DFT results

## TiO2 (titania) (space group Fd-3m)
GGA-PBE results
crystallographic density Dx: 1.794 g/cm^3
⟨dNN⟩: 1.817 angstrom
cell parameter a: 8.393 angstrom
mean bond length between the Ti site and its 4 nearest neighbours: 1.817 angstrom
measured: TiO2 (rutile, P42/mnm): density = 4.2 g/cm³ (293 K)

## YSc3GaN5 (space group R3m)
GGA-PBEsol results
crystallographic density Dx: 5.280 g/cm^3
⟨dNN⟩: 2.234 angstrom
cell parameter a: 3.204 angstrom
lattice parameter c: 38.59 angstrom
mean bond length between the Ga site and its 6 nearest neighbours: 2.187 angstrom